DFT results

## Sc4LiSe5S (C2/m), (010) facet
r2SCAN results
surface energy per unit area: 0.43 J/m^2

## Zr2Sc3N4 (R-3m), (10-14) facet
r2SCAN results
surface energy per unit area: 1.88 J/m^2

## AlFe14Ti (Cmmm), (001) facet
r2SCAN results
surface energy per unit area: 2.28 J/m^2

## InCdAgS3 (Cm), (112) facet
r2SCAN+rVV10 results
surface energy per unit area: 0.58 J/m^2

## Sn8Ni7 (P2/m), (101) facet, non-spin-polarized
r2SCAN results
surface energy per unit area: 1.12 J/m^2

## Na7Cd5 (C2/m), (312) surface
r2SCAN+rVV10 results
surface energy per unit area: 0.46 J/m^2

## Cu8Mn (I4/mmm), (301) facet
r2SCAN results
surface energy per unit area: 1.52 J/m^2

## TiMgHo2O6 (P21/c), (10-1) facet
r2SCAN results
surface energy per unit area: 1.60 J/m^2